Computed values

## β-gallium(III) oxide (C2/m), under uniaxial strain of -2.4% in the [100] direction
GGA-PBEsol results
energy relative to the unstrained cell: 2.796 meV/atom
uniaxial stress, positive in tension: -3.206 GPa